corundum (Al2O3), bismuth on the aluminum site, charge +1, spin 1/2, about C3 symmetry, nucleus: O with 4 Al at 1.83 to 2.00 Å, 4.2 Å from the atom with the most spin, mean of 3 alike
functional: HSE06 hybrid DFT
smallest-magnitude principal value of the ¹⁷O hyperfine tensor: -3.54 MHz
oxygen-17 hyperfine interaction tensor eigenvalue with the middle absolute value: -3.61 MHz
¹⁷O principal hyperfine coupling constant (largest in magnitude): -9.52 MHz
core-polarisation term of the isotropic ¹⁷O HFCC: 1.47 MHz

adsorbed ClF3 on clean GaN(10-10), coverage 1.01 per nm², reacted: split into Cl (on N) and 3 × F (on Ga), 3 Cl-F bonds opened
functional: RPBE-D3//r²SCAN+rVV10
remark: not checked against measurements
E_ads for reactive adsorption from the gas phase (negative if exothermic): -7.41 eV

subsurface N_i at the Si-terminated MnP-type RhSi(011) surface, axis convention b < a < c, 10.1 N atoms per nm² (8 per cell), most weakly bound atom in the most stable subsurface site at 2.15–4.3 Å, other atoms of the layer left on the surface
functional: BEEF-vdW on rescaled rev-vdW-DF2 geometries
remark: the same calculation in rev-vdW-DF2 missed its lab check on pure metals; a whole plane shifted sideways, so it may depend on the slab's size; metastable, as a structure with a displaced host atom lies lower; reference state: metastable, as a structure with a displaced host atom lies over 1 eV lower
E_rel with respect to N_ads: 1.26 eV

anatase TiO2:Gd,Ta (1 Gd and 1 Ta at Ti sites, 16-formula-unit cell), stress-free P1 structure, lowest-energy arrangement identified, parent anatase axes, a ≤ b
functional: DFT-LDA
remark: the same calculation in r2SCAN+rVV10 missed its lab check; the cell is polar, so this may be a frozen ferroelectric's response
ω_soft (E ∥ a): 39 cm-1
wavenumber of the soft transverse optical phonon polarised along b: 249 cm-1
soft-mode frequency along the c axis: 317 cm-1
soft-mode fraction of the ionic dielectric tensor component ε_ion,aa: 0.37
soft-mode share of the b-axis lattice permittivity: 0.34
ratio of the soft-mode dielectric strength to the ionic permittivity along c: 0.26

reaction SiBr* → Br* + Si* on Si-terminated ZrSi2(021) (axes c < a < b)
functional: r²SCAN+rVV10//rev-vdW-DF2
remark: the same calculation in rev-vdW-DF2 missed its lab check
ETS − EIS, with the adsorbed reactant as initial state: 0.64 eV

bare Mo(211), removal of one surface atom as Mo(g), 0.97 nm² cell
functional: r²SCAN+rVV10
remark: not checked against measurements; an upper bound; its electronic state is in doubt; r2SCAN+rVV10's magnetism here may be an artefact
ΔE_rem (minimum over sites found, any ligands supplied by the surface): 7.00 eV

α-cristobalite SiO2(101) with 4.9 single silanols per nm², band of the bend of CH bonded to two C and Mg (mixed with the C-C stretch of CH bonded to two C and Mg; the highest in wavenumber of 4 such; 2 modes per cell) at the reacting site after the step O-SiMe3* + MgCp2 → O-Mg(C5H5)* + Si(C5H5)Me3 (earlier: SiMe3(NMe2) binds at O-H and loses NMe2 as HNMe2), 1.6 nm² cell
functional: r²SCAN+rVV10
remark: such values missed their lab check in r2SCAN+rVV10; the product may have lower forms
lower end of the band's harmonic frequency range: 1069 cm-1
highest harmonic normal-mode frequency within the band: 1075 cm-1

Mg/Ta co-substituted Pca2₁ Hf0.5Zr0.5O2 (Mg on 6.25% of cation sites, Ta on 12.5% of cation sites), zero stress, one Hf13Zr13Ta4Mg2O64 SQS supercell, best unconstrained minimum-energy path found for switching 32 f.u.
functional: DFT-LDA
remark: not checked against measurements
polarisation switching barrier: 45.2 meV per formula unit

HfC [Fm-3m], lithium hopping between interstitial positions
functional: optB86b-vdW on r²SCAN geometries
remark: not checked against measurements
Em (3D): 1.58 eV
dissolution energy of Li at the rate-limiting saddle point (reference: bulk lithium): 5.18 eV

adsorbed Al(CH3)2 splitting into adsorbed Al(CH3) and CH3 on θ-CuAl2(101) (Al/Cu-terminated)
functional: harmonic transition-state theory on r²SCAN+rVV10//rev-vdW-DF2
remark: the same calculation in rev-vdW-DF2 missed its lab check on barriers
log10(kf/s⁻¹) at 200 °C: 8.2
log10(kf/s⁻¹) at 300 °C: 8.8
log10(kf/s⁻¹) at 400 °C: 9.2
log10 of the reverse rate constant in s⁻¹ at 300 °C, per site at unit coverages: 7.0

Ga dangling bond with three N back-bonds plus an added O atom near the interface between SiO2 and the polar faces of Al0.25Ga0.75N, in Al0.25Ga0.75N, 0.6 Å from the metal-polar Al0.25Ga0.75N(0001)/SiO2 interface (no. 1)
functional: HSE06 hybrid DFT
remark: one site in one model; the passivant also bonds to other atoms; this method missed its lab check
Fermi contact coupling of 17O at the atom carrying the most spin, charge state 0: -31.6 MHz

amorphous oxide with a metal composition of In:Ga:Zn = 3:1:1, Ga atom (neighbours O at 1.81, 1.83, 1.89 and 1.91 Å; nearest metal Ga at 2.63 Å; 2.86 Å from the defect) at an O vacancy (charge +2; the missing O was bonded to 2 In, 1 Ga and 1 Zn; nearest metals Zn at 2.3 Å, In at 2.5 Å, In at 2.7 Å, Ga at 2.9 Å and In at 3.1 Å)
functional: r2SCAN meta-GGA
remark: not checked against measurements; a learned potential made the glass; without the cell's charged background, about 0.2 eV higher per unit of positive charge; with the core hole its sign may differ
initial-state Ga 1s core-level binding energy shift relative to the Ga average in the defect-free film: 0.23 eV
Ga 1s BE shift (initial state only, same atom, defective minus pristine): 0.49 eV